Calculated properties

monoclinic Hf4S3Se3Te2 [Pm] by PBE+D3(BJ) → volume 25 Å³ per atom
orthorhombic ordered In0.5Ga0.5N [Ima2] by DFT-PBE → energy relative to the R3m order -12.62 meV/atom
tetragonal BiCoO2S [P4mm] by r2SCAN+rVV10 (remark: doubtful: it includes the strain energy of another functional's geometry) → formation energy -0.9 eV per atom
CaZn2P2 [P-3m1], +1.5% biaxial strain in the (11-20) plane by PBE+D3 → hole mass (harmonic mean over directions) 0.228 m_e, energy relative to the unstrained cell 4.019 meV/atom, mean in-plane stress, positive in tension 2.255 GPa
monoclinic SnSi2O6 [C2], uniaxial [100] strain of +3% by rSCAN → theoretical band gap 4.0 eV
TiNbAlC [P-6m2], +2% uniaxial strain along [0001] by PET-MAD-S 1.6 (machine-learned potential) (remark: without LO-TO splitting) → highest zone-center phonon frequency 651 cm⁻¹
RuCo3Si8 [Cmmm] by DFT-PBE (remark: doubtful: it includes the strain energy of another functional's geometry) → formation energy -0.3 eV per atom
triclinic Al5GaWO12 [P1], fixed Al5InWO12 cell by DFT-PBE (remark: doubtful) → hole mass (harmonic mean over directions) 3.810 m_e
trigonal MoFeP2 [P-3m1] by DFT-PBE → density of states within about 0.2 eV of the Fermi level 0.642 states/eV per atom, mean Fermi velocity 2.973 10⁵ m/s
tetragonal CuAl [P4/mmm] by DFT-PBE (remark: doubtful) → mean Fermi velocity 8.836 10⁵ m/s
tetragonal ordered Al0.5In0.5N [P-4m2] by GW (G0W0 from PBEsol) → theoretical smallest direct gap 1.891 eV [experiment: Al0.5In0.5N (alloy, wurtzite, P63mc): optical gap 2.56 eV (film, sputtered on sapphire, degenerate n-type 10^20-10^21 cm-3, Burstein-Moss shifted)]
cubic TlF (thallium(I) fluoride) [Pm-3m] by DFT-PBEsol → density 10.12 g/cm³, mean distance to the nearest neighbour 2.877 Å, lattice constant a 3.322 Å, mean distance from the F site to its 8 nearest neighbours 2.877 Å [experiment: TlF (Pbcm): density 8.23 g/cm³ (277 K)]